First-principles data

We ran r2SCAN+rVV10 on the reaction Al(CH3)3(g) → Al(CH3)2* + CH3* (dissociative adsorption; Al(CH3)2 goes to the P atom and CH3 to the Ga atom) at two bonded surface atoms (bare Ga and bare P) on clean GaP(110) surface (1.25 nm² cell) and found that its TS bond length of the new Al-P bond is 2.35 Å, its TS bond length of the new C-Ga bond is 2.02 Å and its TS bond length of the scissile Al-C bond is 2.63 Å.